With PBEsol, we obtain for a neutral Au-on-Al antisite in YAuAgAl in F-43m (32-atom cell) a density of states within about 0.4 eV of the Fermi energy of 0.414 states/eV per atom.
Calculations on a neutral Ir antisite on the Hf site (Ir_Hf) (next to 8 Zn) in orthorhombic Hf4IrZn3 in Pmmm, orthorhombic (periodic cell with 32 atoms) with optB88-vdW yield a density of states within about 0.4 eV of the Fermi energy of 0.654 states/eV per atom.
With HSE06, we obtain for orthorhombic Zr2CoNiSb2 in Fdd2, orthorhombic a density of states within about 0.4 eV of the Fermi energy of 0.353 states/eV per atom.
Calculations on Hf4IrPd in P4/mcc with r²SCAN yield a density of states within about 0.4 eV of the Fermi energy of 1.012 states/eV per atom.
With rev-vdW-DF2, we obtain for orthorhombic TiWPt2Al4 in Pmm2, orthorhombic a density of states within about 0.4 eV of the Fermi energy of 0.552 states/eV per atom.
Calculations on a neutral Rh vacancy in Rh3Pt in P63/mmc (24-atom cell) with HSE06 yield a density of states within about 0.4 eV of the Fermi energy of 1.323 states/eV per atom.
With r²SCAN, we obtain for hexagonal Sc6NiGa2 in P-62m, hexagonal (remark: doubtful) a density of states within about 0.4 eV of the Fermi energy of 0.793 states/eV per atom and a spin polarization around the Fermi energy of 36.61 %.
Calculations on Hf on the Sc site (Hf_Sc) (3-fold site) in orthorhombic Sc3P in Pnma, orthorhombic (substituted fraction x = 1/24) with rev-vdW-DF2 yield a density of states within about 0.4 eV of the Fermi energy of 1.071 states/eV per atom.
With PBEsol, we obtain for a neutral Si monovacancy (v_Si) (next to 1 Co, 3 Ni and 6 Si) in trigonal V2CoNi2Si4 in P3m1, trigonal (periodic cell with 36 atoms) a density of states within about 0.4 eV of the Fermi energy of 0.782 states/eV per atom, a spin polarization around the Fermi energy of 7.47 %, a net μ_spin per cell of 4.978 Bohr magnetons and a maximum site-projected spin moment of 1.055 Bohr magnetons.
With HSE06, we obtain for a neutral Sn monovacancy (V_Sn) (site 1 of 2) in beta-LiSn (periodic cell with 24 atoms) a density of states within about 0.4 eV of the Fermi energy of 0.277 states/eV per atom.
With r2SCAN+rVV10, we obtain for SiTe in R-3m (remark: doubtful) a density of states within about 0.4 eV of the Fermi energy of 0.232 states/eV per atom.
With HSE12s, we obtain for orthorhombic YScPd2 in Immm, orthorhombic a density of states within about 0.4 eV of the Fermi energy of 0.530 states/eV per atom.